Calculated properties

When the reaction CH3NH2* → CH3* + NH2* on Ru(10-11) is calculated with rev-vdW-DF2 (remark: not checked against measurements), the reaction energy relative to isolated adsorbed species, without coadsorbate interactions is -0.82 eV. When SiH₄* + F* -> SiH₃* + HF* on Mo (110) is calculated with rev-vdW-DF2 (remark: not checked against measurements), the reaction energy relative to isolated adsorbed species, without coadsorbate interactions is 1.31 eV. When the reaction Hf* + 4 F* + 3 SiCl4(g) → Hf vacancy + HfFCl3(g) + 3 SiFCl3(g) at a top Hf atom (originally bonded to 5 F and 1 O) on F-covered amorphous HfO₂ (6.7 F atoms/nm²) (1.19 nm² cell) is calculated with r²SCAN+rVV10 (remark: this method missed its lab check on which materials etch; one patch of a glass that a learned potential made; the surface is metastable, as it has a lower form), the overall reaction energy, normalized per atom removed is 3.25 eV. We ran HSE06-D3(BJ)//r²SCAN+rVV10 on the reaction Ni(NH3)2* + 2 Cl* → NiCl2(NH3)2(g) at the added Ni atom (originally bonded to 4 Cl) on NiCl₂(101̄4) slab with one more NiCl₂ unit (1.44 nm² cell) (remark: not checked against measurements; another spin state is close in energy) and found that its desorption energy of the etching product is 2.11 eV. We ran rev-vdW-DF2 on the reaction SiHBr* → SiH* + Br* on Si-terminated C54-TiSi2(111) and found that its Si–Br distance in the transition state, breaking bond is 3.06 Å, its ν_imag of the transition state (magnitude, slab frozen) is 78 cm-1, its Bader charge on the adsorbate in the transition state (net) is -0.59 e and its zero-point energy correction to the forward activation energy is -0.03 eV. When wurtzite AlN with In on 16.7% of the cation sites ((0001) film at +2% biaxial strain, one quasi-random Al40In8N48 cell) is calculated with LDA (remark: not checked against measurements), the ε11^S (static, ⊥ c) is 9.12 and the static dielectric tensor component ε33 at fixed strain is 10.60. We ran ωB97M-V//ωB97X-D3(BJ) on the gas-phase dissociative electron attachment e⁻ + FeCpEt(CO) → FeEt(CO)⁻ + Cp (remark: not checked against measurements; the double hybrid and the other functionals disagree; a ground state's spin is unsure; spin-contaminated) and found that its reaction threshold energy from thermochemistry at 0 K is 2.22 eV. When an In atom (neighbours O at 2.05, 2.12, 2.15, 2.25 and 2.27 Å; nearest metal Zn at 3.01 Å; 2.6 Å from the defect) at an O vacancy (charge +1; the missing O was bonded to 3 In and 1 Zn; nearest metals In at 2.3 Å, Zn at 2.5 Å, In at 2.5 Å, In at 2.6 Å and In at 3.0 Å) in amorphous In-Ga-Zn oxide (In:Ga:Zn = 1:3:6) is calculated with LAK on r²SCAN geometries (remark: not checked against measurements; a learned potential made the glass; it may ionize in a larger cell; the isotropic part lacks core polarization; this form is never the stable one in HSE06), the isotropic hyperfine constant A_iso of ¹¹⁵In is 318 MHz, the ¹¹⁵In hyperfine interaction along the principal axis of weakest coupling is 309 MHz, the ¹¹⁵In hyperfine coupling tensor principal component (intermediate in magnitude) is 312 MHz and the ¹¹⁵In hyperfine coupling tensor principal component (largest in magnitude) is 332 MHz. When an interstitial C atom in periclase (magnesium oxide) is calculated with HSE06 (remark: a lower state may be missing; the host's gap may be too narrow; this method missed its lab check), the charge-state transition level (+1/0) referenced to the VBM is 2.92 eV, the charge-state transition level (+1/0) under the CBM is 3.62 eV, the charge-state transition level (0/−1) referenced to the VBM is 5.26 eV, the charge-state transition level (0/−1) under the CBM is 1.28 eV, the charge-state transition level (−1/−2) referenced to the VBM is 5.66 eV and the charge-state transition level (−1/−2) under the CBM is 0.87 eV. When a silicon dangling bond with two O back-bonds and one Si back-bond near the SiO₂/Si(110) interface (1.4 Å into the amorphous SiO2 from interface 1) is calculated with HSE06 (remark: one site in one model; one charge is only metastable; this method missed its lab check), the thermodynamic transition level ε(0/-1) relative to the Si valence band maximum is 1.54 eV. When the reaction C3H9Si* + H2O → C3H10OSi + H* at a full inhibitor layer of (dimethylamino)trimethylsilane (bound by SiMe3(NMe2) + H* → SiC3H9* + C2H7N; 2.7 per nm²) on amorphous Al2O3 with 7.2 OH per nm² (1.11 nm² cell) is calculated with optB88-vdW//r²SCAN+rVV10 (remark: r2SCAN+rVV10 missed its lab check on layers' densities and losses; one patch of a glass that a learned potential made; the slab has a lower form), the reaction energy from the separated reactants to the adsorbed products is 0.15 eV, the reaction energy from the separated reactants to the separated products is 0.61 eV and the reaction energy for desorption of the gaseous product is 0.46 eV. We ran RPBE on Mo substituting for Si at the coincidence interface of tetragonal MoSi2(110) with N-terminated WC-type TaN(0001) (one antisite atom per 0.71 nm², matched at 4:9 surface cells, rotated by 0.1°, TaN strained by 2.8% and 2.5%) (remark: the same calculation in r2SCAN missed its lab check; an idealized interface, with no sites tried inside the TaN; the fracture surfaces are metastable) and found that its Rice–Wang change in the work of separation per antisite atom on the TaN fracture surface (negative if embrittling) is -0.58 eV. We ran r²SCAN+rVV10 on monoclinic (P21/c) Hf0.75Zr0.25O2 with Al on 12.5% of the cation sites and compensating vacancies on 3.12% of the O sites (stress-free, one quasi-random Hf21Zr7Al4O62 cell) and found that its theoretical density is 8.382 g/cm³ and its effective polar phonon wavenumber is 338 cm-1. When the initial uptake of RuO4 after the inhibitor (dimethylamino)trimethylsilane (100 Pa; a full layer wherever it stays) on bare TiN(100) versus amorphous SiO₂ with 4.1 OH per nm² (precursor at 10 Pa) is calculated with transition-state theory on rev-vdW-DF2//r²SCAN+rVV10 (no better than guessing on published processes) (remark: this method missed its lab check on sticking probabilities; first steps on ideal surfaces, not a film's selectivity; one patch of a glass that a learned potential made; the slab has a lower form; this approach missed its lab check on selectivity; uptake on SiO2 may be too high; uptake on TiN(100) may be too high), the decimal log of the ratio of uptake rates on TiN(100) and on SiO₂ at 150 °C is 13.8 and the decimal log of the ratio of uptake rates on TiN(100) and on SiO₂ at 250 °C is 12.8. We ran r²SCAN with HSE06 band edges on an As-on-Al substitution in YAG garnet (on the 16a site with 6 O neighbours at a mean 1.92 Å, with the pure elements as reservoirs) (remark: not checked against measurements) and found that its energy of defect formation with the Fermi level at the gap centre is 6.39 eV and its ground-state defect charge for EF − EV = Eg/2 is 2 e. We ran LAK on r²SCAN geometries on an O atom (neighbours Ga at 1.83 Å (which has 4 O), Ga at 1.85 Å (3 O), Zn at 1.97 Å (4 O); 2.92 Å from the defect) at an O vacancy (charge +1; the missing O was bonded to 1 In, 1 Ga and 2 Zn; nearest metals Ga at 1.8 Å, Zn at 2.0 Å, In at 2.5 Å, Zn at 2.6 Å and Ga at 3.2 Å) in amorphous In-Ga-Zn oxide (In:Ga:Zn = 1:1:4) (remark: not checked against measurements; a learned potential made the glass; this form is never the stable one in HSE06) and found that its one-third of the trace of the ¹⁷O hyperfine tensor is -29.1 MHz, its smallest-magnitude principal component of the oxygen-17 hyperfine interaction is -17.7 MHz, its ¹⁷O hyperfine principal value (intermediate in magnitude) is -17.9 MHz and its principal ¹⁷O hyperfine coupling constant of largest magnitude is -51.6 MHz. When the gas-phase reaction Ru(C6H6)(C4H6) → Ru(C6H6) + butadiene (C4H6: butadiene) is calculated with a collision-limit estimate on PBE0-D3(BJ) (remark: not checked against measurements), the upper-limit estimate of log10(k∞ / s⁻¹) at T = 200 °C is -17.6, the upper-limit estimate of log10(k∞ / s⁻¹) at T = 300 °C is -11.0 and the upper-limit estimate of log10(k∞ / s⁻¹) at T = 400 °C is -6.4. We ran rev-vdW-DF2 on CH₂C(CH)CCH* → CH₂C(C)CCH* + H* on Ru/Si-terminated RuSi(110) with the CsCl structure (remark: the surface itself rearranges) and found that its C–H distance in the transition state, breaking bond is 1.77 Å, its ν_imag of the transition state (magnitude, slab frozen) is 787 cm-1, its Bader charge on the adsorbate in the transition state (net) is -2.50 e and its zero-point energy correction to the forward activation energy is -0.17 eV. We ran r2SCAN on a Hg-on-Al substitution in wurtzite aluminum nitride (in its lowest form at each charge) (remark: not checked against measurements) and found that its defect relaxation volume in charge state -1 at EF = E_VBM is 11.8 Å^3, its defect relaxation volume in charge state -1 at EF = E_CBM is 5.0 Å^3, its strain derivative of the defect formation energy, dE_f/dε, for biaxial tension in the (001) plane, q = -1, EF at the VBM is -308 meV/% and its rate of change of formation energy with axial tensile strain, stress applied along [100] only, charge -1, electron chemical potential at the valence band maximum is -110 meV/%. We ran HSE06 on polar orthorhombic (Pca21) HfO2 with Gd on 12.5% of the cation sites and compensating vacancies on 3.12% of the O sites (stress-free, one quasi-random Hf28Gd4O62 cell, single domain, axis 1 the long one and 3 along the polarization as counted from fluorite) (remark: not checked against measurements) and found that its stiffness coefficient C44 is 80 GPa, its stiffness coefficient C55 is 58 GPa and its stiffness coefficient C66 is 102 GPa. When an N atom (in C6H16NSi; bonded to 2 C and Si; accepting an H bond from O) of reacted SiH3(NiPr2) (split into C6H16NSi (on O) and H (on Si)) on amorphous SiO₂ with 4.1 OH groups/nm² (coverage 0.69 per nm²) is calculated with HSE06 ΔSCF on r²SCAN+rVV10 geometries (remark: not checked against measurements; one small patch, and a learned potential made the glass; the surface is metastable, as it has a lower form; other products may be lower), the N 1s CLS (reference: N bonded to 2 C and Si in SiH₃(NiPr₂) gas) is 0.69 eV. We ran DD-PBE0 on HSE06 geometries on a complex of substitutional C and an interstitial C atom in diamond cubic silicon (charge 0, spin 1, about D2d symmetry, nucleus: Si with 4 Si at 2.34 to 2.36 Å, 3.95 Å from the atom with the most spin, mean of 4 alike) and found that its site spin magnetisation (Voronoi-cell integration) is 0.000 electrons. When the hcp Ru(0001) / melt-quenched Ta₂N (thickness ≈ 10 Å) / hcp Ru(0001) trilayer (the lowest in energy of 3 small samples, listed from the bottom up, close-packed rows parallel) is calculated with PBEsol + Landauer transport (remark: the same calculation in r2SCAN missed its lab check on sharp joins of pure metals; a learned potential made the glass; the film is partly ordered), the specific resistance is 3.10 fΩ m², the mean electron reflectance is 83.9 % and the Landauer conductance per unit area is 0.2710 ×10¹⁵ S/m². We ran HSE06 on r²SCAN+rVV10 geometries on an R-stacked bilayer of trigonal prismatic WSe₂ with the top-layer anions directly above the bottom-layer metal atoms (under a vertical pressure of 8 GPa, sites lettered from the bottom, anions in capitals) (remark: not checked against measurements) and found that its splitting between the two highest valence bands at K is 160 meV and its average electrostatic potential at the top-layer atoms relative to the bottom-layer atoms is -125.0 mV.